compound & case & functional & remark & ⁷⁵As nuclear quadrupole coupling constant [MHz] & net spin within the atom's Voronoi cell [electrons] \\
\hline
GaAs & (V$_{\mathrm{As}}$ + V$_{\mathrm{Ga}}$) complex, charge -1, spin 1/2, about Cs symmetry, nucleus: As with 4 Ga at 2.45 to 2.46 Å, 6.22 Å from the atom with the most spin & r²SCAN on HSE06 geometries & this charge is never the stable one & -3.50 & 0.016 \\